DFT results

According to r²SCAN, for the best-conducting or the mean polarisation, the Li-Bi compound Li4Bi3 (Pmmm, No. 47) has an energy of the lowest-lying plasmon mode for the most conducting or the mean polarization of 3.86 eV.
At the phonons at Γ and the response to a field (r²SCAN) level, GeSb2Te (R3m, No. 160) (temperature: 600, bands: hse06, carriers: electrons, doping: 19) shows an AMSET input static dielectric constant ε_0 of 28.4 and an effective POP energy of 16 meV.
At the a learned potential, on a structure that the potential relaxed and DFT didn't level, Gd2TiNbO6N (Imma, No. 74) shows a MLIP-relaxed volume (no DFT relaxation) of 12.25 Å³ per atom, an E_f (MLIP energy and geometry, not DFT-relaxed) of -3.159 eV atom⁻¹ and a machine-learned force field energy above the hull of competing phases (MLFF-optimised geometry, not optimised by DFT) of 71 meV/atom.
According to r2SCAN meta-GGA, Sr2TiTaO6 (I4/m) has a calculated density of 6.63 g/cm^3, an energy above the lowest-energy combination of other phases of -1 meV/atom, a cohesive energy E_c of 6.67 eV atom⁻¹ and an electronic density of states at the Fermi level N(E_F) of 0.23 per eV per atom.